Computed values

With HSE06, we obtain for ordered Ta<sub>0.5</sub>Nb<sub>0.5</sub>Cr<sub>2</sub> (I-4m2) a calculated band gap of 0.00 eV.
Calculations on AgCu<sub>5</sub> intermetallic (P4/mmm) (P = 20 GPa) with BEEF-vdW (remark: without LO-TO splitting) yield a highest zone-center phonon of 289 cm-1.
With r2SCAN, we obtain for InGa3P3Sb (P3m1) (+1.6% biaxial strain in the (11-20) plane, other dimensions held) a lowest optical phonon at the zone centre (negative if imaginary) of 46.32 cm⁻¹.
Calculations on Cd1 Hg2 S1 Te3 Zn1 (Cm) with r2SCAN (remark: doubtful: the gap is so narrow that the bands may be inverted) yield an electron effective mass of 0.04 m_e.